First-principles data

compound	space group	system	functional	formation energy relative to the unstrained crystal at -1.5% hydrostatic volume strain, charge -1, Fermi energy at the valence band edge [meV]	formation energy relative to the unstrained crystal at +1.5% hydrostatic volume strain, charge -1, Fermi energy at the valence band edge [meV]	ΔEf at -2% biaxial strain in the (001) plane, lowest-energy defect orientation, q = -1, EF = E_VBM [meV]	strain-induced shift in formation energy for the lowest-energy defect orientation, uniaxial stress along [110], -1% strain, q = -1, EF = E_VBM [meV]	strain-induced shift in formation energy for the lowest-energy defect orientation, uniaxial stress along [110], +1% strain, q = -1, EF = E_VBM [meV]
diamond cubic silicon	Fd3̄m	interstitial niobium atom (Nbᵢ), most favourable atomic arrangement for each defect charge	DFT-HSE06	43	-40	-22	-62	-60